At the HISS level, an O vacancy in amorphous In-Ga-Zn oxide (In:Ga:Zn = 1:3:2) (168-atom sample no. 3, Fermi level at the conduction band minimum, against ½O2) (remark: a learned potential made the glass; not checked against measurements) shows a formation energy at the most stable site in charge state +2 of 4.11 eV and a formation energy at the most stable site in charge state 0 of 2.93 eV.
According to HSE06 (relaxed in HSE06), interstitial H in amorphous In-Ga oxide (In:Ga = 1:1) (180-atom sample no. 6, Fermi level at the conduction band minimum, against ½H2) (remark: a learned potential made the glass; not checked against measurements; includes a lasting rearrangement of the glass) has a lowest formation energy over all sites for a hydroxyl next to two trapped electrons at charge -1 of 0.36 eV.